Compound & System & Functional & Remark & Result \\
\hline
bare Mo(110) & reaction Mo(CO)6 → Mo(CO)5* + CO* at a full inhibitor layer of acetylacetone (enol) (bound by Hacac → C5H7O2* + ½ H2; 3.3 per nm²), 1.54 nm² cell & rev-vdW-DF2//r2SCAN+rVV10 & not checked against measurements & reaction energy (from the separated reactants to the adsorbed products) 0.71 eV \\
hydroxylated m-HfO$_2$($\bar{1}$11) (2.3 terminal OH nm⁻², 2.3 bridging OH nm⁻²) & reaction (O)2Hf(NMe2)2* + H2O → (O)2Hf(NMe2)(OH)* + HNMe2 (co-reactant's ligand exchange; following O-H* + Hf(NMe2)4 → O-Hf(NMe2)3* + HNMe2 and then O-H* + O-Hf(NMe2)3* → (O)2Hf(NMe2)2* + HNMe2; the grafted Hf is bonded to four O of the surface), 1.31 nm² cell & r2SCAN+rVV10 & - & zero-point correction to the activation barrier (from the adsorbed state) -0.09 eV; zero-point correction to the transition-state energy (relative to the separated reactants) 0.02 eV; zero-point correction to the adsorption energy before reaction 0.11 eV; zero-point correction to the reaction energy (from the separated reactants to the separated products) 0.05 eV \\
amorphous SiO$_2$ with 4.1 OH per 100 Å² of surface & reaction MoF6 → MoF5* + F* at a full inhibitor layer of trimethoxy(propyl)silane (bound by Si(nPr)(OMe)3 + H* → SiC5H13O2* + CH4O; 2.8 per nm²), 1.45 nm² cell, gas at 10 Pa & transition-state theory on r2SCAN+rVV10 & not checked against measurements; an inhibitor lifts off the surface, over an unknown barrier; an unconfirmed saddle; includes a rearrangement of the surface; one patch of a glass that a learned potential made; the slab has a lower form; with estimated vibrations & log10 of the prefactor of the reaction from the adsorbed state in s⁻¹ (400 °C) 12.4; log10 of the rate constant of the reaction from the adsorbed state in s⁻¹ (400 °C) 1.9 \\
4H-carborundum & V$_{\mathrm{Si}}$, 4H polytype, charge -2, spin 1, on the quasi-cubic site of Si, about Cs symmetry, nucleus: C with 3 Si at 1.83 Å, with the most spin & r2SCAN on HSE06 geometries & not fully relaxed; in a test radical the isotropic part was over 25% off the all-electron value & isotropic ¹³C hyperfine coupling a 78.6 MHz; axial ¹³C hyperfine coupling b (A∥ = a + 2b) 26.3 MHz \\
pristine TiN (100) facet & C atom (bonded to 3 H and In; one of 3 alike) of intact adsorbed InMe3, coverage 0.86 per nm² & PBEsol ΔSCF on r2SCAN+rVV10 geometries & its lab check passed, but had no case like this; the hole is probably overscreened in this small cell & core-level C 1s binding energy (from the Fermi level, calibrated to one measured line) 284.50 eV \\
post-reaction complex of the ligand exchange MoI$_4$ + Al(CH$_3$)$_3$ → Mo(CH$_3$)I$_3$ + Al(CH$_3$)$_2$I in the gas phase & triplet & ωB97X-D3(BJ) & - & entropy at 298 K and 1 bar relative to the separated reactants -161.5 J/(mol K); I-Al distance (additional bond between the two reactants) 2.67 Å; I-Al Mayer bond order (additional bond between the two reactants) 0.53; total Hirshfeld charge on the first reactant's atoms 0.06 e; net spin population on the first reactant's atoms 1.97 \\
initially bare Cu(111), after adsorbing 18.2 F per nm² & removal of one surface atom as CuF2(g), 0.66 nm² cell & RPBE//r2SCAN+rVV10 & not checked against measurements; a rebuilt layer, which a real surface needn't reach; an upper bound & removal energy (at the easiest site found, with any ligands taken from the surface) 1.83 eV \\
polar orthorhombic (Pca21) Hf0.5Zr0.5O2 with Co on 9.38% of the cation sites and compensating vacancies on 4.69% of the O sites & stress-free, one quasi-random Zr15Hf14Co3O61 cell & HSE06 & - & mean static permittivity (at fixed strain) 24.2; static permittivity along the long axis a (at fixed strain) 19.8; static permittivity along b (at fixed strain) 24.3; static permittivity along the polar axis c (at fixed strain) 28.6 \\
a Si vacancy near the interface of pseudomorphic Si0.5Ge0.5 on Si(001) & 3.4 Å into the Si from interface 1, at a site bonded to 4 Si, Fermi level at the VBM of Si0.5Ge0.5, against Si & HISS & one site in one model; the defect moves or rebonds away from this site; not checked against measurements & formation energy (charge -1) 5.16 eV \\
pristine (110) facet of W & ordered monolayer of the alcohol C8H18O (R-OH → RO* + ½ H2, R = octyl), 3.54 molecules per nm², 1 per cell & optB88-vdW on rev-vdW-DF2 geometries & not checked against measurements; noisy by about 0.05 eV & work function of the uncoated surface 5.05 eV \\
decomposition of chemisorbed or physisorbed CHNH to surface-bound HCN and H on Si/Ti-terminated Ti$_5$Si$_3$(0001) & - & rev-vdW-DF2 & this method missed its lab check; the program warned about an electronic state & activation barrier from the adsorbed reactant 0.75 eV \\
diamond cubic elemental silicon & C$_{\mathrm{i}}$-Au$_{\mathrm{Si}}$ complex, charge -2, spin 1/2, about Cs symmetry, nucleus: C with 3 Si at 1.81 to 1.86 Å, part of the defect and with the most spin & HSE06 & - & isotropic ¹³C hyperfine coupling a 52.2 MHz; axial ¹³C hyperfine coupling b (A∥ = a + 2b) 44.7 MHz; net spin on the atom (in its Voronoi cell) 0.514 electrons; net s spin on the atom (in its PAW sphere) 0.016 electrons; net p spin on the atom (in its PAW sphere) 0.256 electrons \\